Simulation summary

When dissociation of adsorbed SiH2CH2CHCH2 into adsorbed SiHCH2CHCH2 and an adsorbed H atom on Si-terminated PtSi(011) (axes b < a < c) is calculated with rev-vdW-DF2 (remark: this method missed its lab check), the forward barrier Ea,fwd, referenced to the adsorbed reactant is 0.31 eV.

We ran DFT (PBEsol) on Mn at the Σ11 (113)[1-10] symmetric tilt grain boundary in fcc Ir (solute coverage of 1.17 nm⁻²) (remark: the same calculation in r2SCAN missed its lab check) and found that its lowest segregation energy E_seg,min with respect to the most stable solute site in bulk Ir (negative if bound) is -0.05 eV.

When the reaction 1/2 Cl2(g) → Cl(surface) on Si(100)-p(2×2) + 6.8 Cl/nm², adsorbed on the bare buckled-dimer surface (1.18 nm² surface cell) is calculated with rev-vdW-DF2//r2SCAN+rVV10 (remark: r2SCAN+rVV10 missed its lab check on metals), the mean ΔE_rxn from zero up to this coverage is -2.62 eV and the ΔEr averaged over the coverage interval starting at 5.1 nm⁻² and ending at this coverage is -2.63 eV.

We ran r2SCAN+rVV10 on t-ZrO2:Ca (P42/nmc) with 3.12% Ca on the cation sublattice and 1.56% charge-compensating V_O on the O sublattice (εxx = εyy = -1% referred to the polar phase's (001) plane, this phase's own lowest-energy orientation, one SQS realization, Zr31CaO63) (remark: not checked against measurements) and found that its shortest axis of the pseudocubic unit cell is 5.014 Å, its median of the three pseudocubic lattice parameters is 5.107 Å and its longest pseudocubic lattice constant is 5.220 Å.

We ran r2SCAN with HSE06 band edges on Cu on Si's site in zinc-blende GeSi [F-43m] (remark: a further charge may be stable; this method missed its lab check) and found that its highest stable charge state is 0.00 e.

When the reaction HfCp(NMe2)3 → C11H22HfN3* + H* (by C-H scission; HfCp(NMe2)3 = (cyclopentadienyl)tris(dimethylamido)hafnium) at a full inhibitor layer of hexafluoroacetylacetone (enol) (bound by Hhfac → C5HO2F6* + ½ H2; 2.5 per nm²), less one molecule per cell, on bare Ru(0001) (1.57 nm² cell, gas at 10 Pa) is calculated with transition-state theory on r2SCAN+rVV10 (remark: not checked against measurements; a product has no bond to the surface, and might desorb; with estimated vibrations), the base-10 logarithm of the reverse rate coefficient in s⁻¹ at 250 °C is 9.1.

When the reaction W(CO)6 → W(CO)5* + CO at a full inhibitor layer of aniline (bound by aniline + OH* → C6H6N* + H2O; 4.5 per nm²) on amorphous Al2O3 with 7.2 OH/nm² (in-plane cell area 1.11 nm², pressure of the gas 10 Pa) is calculated with transition-state theory on rev-vdW-DF2//r2SCAN+rVV10 (remark: not checked against measurements; from a constrained structure, not a true saddle; one patch of a glass that a learned potential made; the final products' energy is unknown; the slab has a lower form; with estimated vibrations), the log10(net TOF / s⁻¹) at 150 °C, without competing reactions is -86.1, the log10(net TOF / s⁻¹) at 250 °C, without competing reactions is -69.7 and the log10(net TOF / s⁻¹) at 350 °C, without competing reactions is -58.6.

We ran PBEsol + dilute-defect thermodynamics with r2SCAN vibrations on Zr substituting for Al and paired with an Al self-interstitial in Al3Zr intermetallic [I4/mmm, no. 139] (minimum-energy arrangement from the configurations searched, D023-type crystal) (remark: not checked against measurements) and found that its log10 of the equilibrium defect concentration per lattice site at 400 °C in the stoichiometric crystal is -26.3, its log10 of the equilibrium defect concentration per lattice site at 400 °C with 0.2 at.% excess Al is -33.9 and its log10 of the equilibrium defect concentration per lattice site at 400 °C with 0.2 at.% excess Zr is -19.6.

We ran rev-vdW-DF2 on L12 NbZn3 (remark: not checked against measurements) and found that its formation energy is -0.17 eV atom⁻¹.

We ran r2SCAN+rVV10 on a free-standing GeO2(110) thin film (rutile, P42/mnm, 4 cation layers) (no adsorbates) (remark: not checked against measurements) and found that its interlayer spacing between cation layers 1 and 2 (numbered from the surface, averaged over both faces) is 3.139 Å and its interlayer spacing between cation layers 2 and 3 (numbered from the surface, averaged over both faces) is 3.136 Å.

We ran rev-vdW-DF2 with spin-orbit coupling on monolayer H-MoTe2 on a polar monolayer of α-In2Se3 (2×2 on √3×√3 cells, rotated by 30°, the polar layer strained to fit, the polar layer's dipole towards H-MoTe2, which lies on its fourfold side) (remark: not checked against measurements) and found that its valence band offset (H-MoTe2's edge minus the polar layer's) is 0.249 eV and its valence band edge of H-MoTe2 relative to the vacuum below the polar layer is -6.198 eV.

We ran DFT (PBEsol) on layered hexagonal (held flat) Ga0.75Sc0.25N with O on 6.25% of anion sites and compensating vacancies on 2.08% of cation sites (zero stress, one Ga35Sc12N45O3 special quasirandom structure (SQS)) (remark: not checked against measurements) and found that its energy relative to the wurtzite-type (B4) structure is 224.9 meV per formula unit.

When Sn(NMe2)4 adsorbed on bare Mo(110) (adsorbed as the whole molecule, 0.89 per square nanometre) is calculated with vdW-DF2 (remark: at best metastable, as a reacted form is lower in r2SCAN+rVV10), the shortest N_ads–Mo_surf bond distance is 2.30 Å.

When the aqueous cleavage of the Si-N bond of Si(OSi(OH)3)(OH)2-NHSiH3 (a cluster model of nitride with silica on it) by acid hydrolysis with H3O⁺ (3 further explicit waters, etchant at 1 mol/L, associative path) is calculated with ωB97M-V/C-PCM//B3LYP-D4 (remark: this method missed its lab check; in ωB97M-V/SMD it lies below a neighboring minimum, so is no barrier from that side), the ΔG of TS2 vs. separated reactants (H transfer, 25 °C) is 20.4 kJ/mol.

We ran r2SCAN meta-GGA on the (111) surface plane of titanium nitride (TiN) [Fm-3m, no. 225] (step-cut slab, t = 17.1 Å, 2D cell parameters 5.98 Å, 5.98 Å and 60°, Ti atom nearest the vacuum on one side) (remark: r2SCAN probably overstates the clean faces' magnetism) and found that its Bader charge is 1.69 e and its nearest Ti–N separation is 1.861 Å.

When the reaction CHC* → CH* + C* on Al-terminated Al3Ti(110) is calculated with rev-vdW-DF2 (remark: the saddle has no imaginary mode on a rigid slab), the d(C–C) at the saddle point for the bond being cleaved is 2.23 Å, the net charge on the adsorbate at the saddle point (Bader partitioning) is -3.52 e and the zero-point energy correction to the forward activation energy is -0.04 eV.

We ran DFT (PBEsol) on a rutile TiO2 supercell (8 formula units) containing 1 oxygen vacancy and 1 Zn substituting for Ti (energetically preferred among the configurations studied, no residual stress, space group No. 8 (Cm), a ≤ b (ideal rutile host axes), monodomain at 0 K with strain held fixed) (remark: the same calculation in r2SCAN+rVV10 missed its lab check; the cell is polar, so this may be a frozen ferroelectric's response; undoped rutile TiO2 comes out much too soft) and found that its lowest eigenvalue of ε(0) is 60.8, its intermediate principal value of the static permittivity tensor is 71.0 and its largest principal static dielectric constant is 115.

We ran r2SCAN+rVV10 on rearranged clean β-Si3N4(0001) following N → 3 F substitution at 1.3 sites/nm² (1.50 nm² surface cell) (remark: a rebuilt layer, which a real surface needn't reach) and found that its mean net atomic charge (Bader) of added F with 1 Si neighbors is -0.87 e and its mean F-Si bond distance for added F coordinated to 1 Si is 1.573 Å.

When an O atom (bonded to 1 In, 1 Ga and 2 Zn; 3.38 Å from the defect) at interstitial H (charge +1; as a hydroxyl; nearest metals Ga at 2.4 Å, Zn at 2.5 Å, Ga at 2.5 Å, Ga at 2.8 Å and In at 2.9 Å) in a-In–Ga–Zn–O with cation ratio In:Ga:Zn = 2:2:1 is calculated with r2SCAN meta-GGA (remark: such values missed their lab check; a learned potential made the glass; includes a lasting rearrangement of the glass), the oxygen-17 quadrupolar coupling C_Q is 3.51 MHz and the asymmetry ηQ of the quadrupole coupling tensor is 0.12.

When the reaction Ti(N(CH3)2)2Cl2* + Si* → Ti(N(CH3)2)2Cl* + SiCl* on Si-terminated C54-TiSi2(111) is calculated with RPBE//rev-vdW-DF2 (remark: the surface itself rearranges; the barrier may be too low, as DFT didn't follow the whole path), the activation barrier from reactants adsorbed at infinite separation is 0.65 eV.

When missing O atom near the interface of amorphous HfO2 with amorphous InGa3Zn2O8 (1.0 Å into the amorphous HfO2 from interface 1, total charge 0, reaction: the O vacancy + H2 → 2 H on its cations) is calculated with HISS (remark: one path at one site in one model; the H2 is bound to the site; an end point may not be fully relaxed; the path dips below its end; the reactants have a lower arrangement; not checked against measurements), the energy change of the reaction (products minus reactants) is -1.64 eV.

We ran r2SCAN-D4//ωB97X-D3(BJ) on gaseous WF5(NCO) (name: pentafluoro(isocyanato)tungsten) (remark: not checked against measurements) and found that its ionisation energy (vertical) is 12.08 eV, its adiabatic ionization energy is 11.21 eV, its electron affinity at the fixed neutral geometry is 2.48 eV, its adiabatic electron affinity is 2.87 eV and its VDE (anion) is 3.30 eV.

When atomic F adsorbed on 4H-SiC(0001), with one H on each top Si atom (coverage 1.02 per nm², reacted: on 1 Si, H came loose from the slab, and in the surface 1 Si-H bond opened) is calculated with r2SCAN+rVV10 (remark: not checked against measurements; other products may be lower), the reactive chemisorption energy, gas-phase reference (negative = exothermic) is -2.81 eV.

We ran HSE06 on r2SCAN geometries on an O atom (bonded to 2 In, 1 Ga and 1 Zn; 2.92 Å from the defect) at an O vacancy holding one H (charge +1; as H on metal; the missing O was bonded to 3 In and 1 Ga; nearest metals In at 2.2 Å, Ga at 2.3 Å, In at 2.3 Å, In at 2.7 Å and Ga at 3.6 Å) in amorphous InGaZnO4 (remark: such values missed their lab check; a learned potential made the glass) and found that its oxygen-17 quadrupolar coupling C_Q is -3.65 MHz.